DFT results

| crystal | system | theory | remark | zinc 2p3/2 core-electron binding energy shift (ΔCEBE) from the same level in the substrate [eV] | initial-state contribution to the Zn 2p3/2 core-level shift relative to the substrate peak [eV] |
|---|---|---|---|---|---|
| hydroxylated wz-ZnO(0001) (5.6 μ-OH nm⁻²) | surface Zn atom (bonded to 4 O; 1.3 Å below the adsorbate-free surface's top heavy atom) beside the adsorbed product of the step OH* + H2O2 → OOH* + H2O, adsorbate coverage of 0.92 per nm² | r²SCAN ΔSCF on r²SCAN+rVV10 geometries | the slab has an unscreened polarization field; the slab's own field lowers the top's lines by roughly 0.2 eV against the substrate's; the product may have lower forms | 0.68 | 0.46 |